Calculations on a Zn(Al) center (next to 6 Al and 6 Cr) in HfCrAlC [No. 187] (substituted fraction x = 1/8) with r2SCAN yield a unit-cell parameter a of 3.109 angstrom, a c of 13.60 angstrom, a mean dopant-site bond length (CN = 12) of 2.953 angstrom and an atomic volume change ΔΩ/Ω_0 of 0.226 %.